When zeta′-Au5Sn (+3% shear strain between [0001] and [1-100]) is calculated with r²SCAN (remark: doubtful), the energy relative to the unstrained cell is 1.476 meV/atom. When Ru2NiGa2 (I4mm) (on the lattice of Ru2NiAl2) is calculated with r²SCAN, the mean distance to the nearest neighbour is 2.529 Å and the mean distance from the Ga site to its first shell of neighbours is 2.655 Å. When Cu2CdSnTe4 (I-42m) is calculated with HSE06, the theoretical band gap is 0.7 eV. We ran PBEsol on In2GaP3 (Immm) and found that its formation energy is 0.0 eV per atom. When MgNi8 (I4/mmm) (spins alternating (001) planes) is calculated with r²SCAN (remark: doubtful: it includes the strain energy of another functional's geometry), the energy relative to the ferromagnetic start is 52.09 meV per Ni atom. When MgAgZn2Se4 (Ama2) is calculated with SevenNet-l3i5 (machine-learned potential), the energy relative to the I-42m order is 2.752 meV/atom. When K2UO4 (I4/mmm) (+3% biaxial strain in the (100) plane) is calculated with PBEsol, the energy relative to the unstrained cell is 13.20 meV/atom and the mean in-plane stress, positive in tension is 3.663 GPa. We ran BEEF-vdW on VMnFe4 (F-43m) (remark: doubtful) and found that its density of states within about 0.2 eV of the Fermi level is 0.836 states/eV per atom, its spin polarisation near the Fermi level is -17.62 % and its largest spin moment on one atom is 3.490 μB.